Simulation summary

Calculations on a Ga atom (bonded to 5 O; 3.58 Å from the defect) at an O vacancy holding one H (charge -1; as H on metal; the missing O was bonded to 1 In, 1 Ga and 2 Zn; nearest metals Zn at 1.6 Å, Zn at 1.9 Å, Ga at 2.2 Å, In at 2.6 Å and Ga at 3.0 Å) in amorphous InGaZnO4 (cooled at 3 K/ps) with r²SCAN (remark: such values missed their lab check; a learned potential made the glass; metals trap two of the electrons, and in HSE06 such forms are almost never as stable as charge +1) yield a quadrupole coupling C_Q of ⁷¹Ga of -16.3 MHz and a field-gradient asymmetry η of 0.81.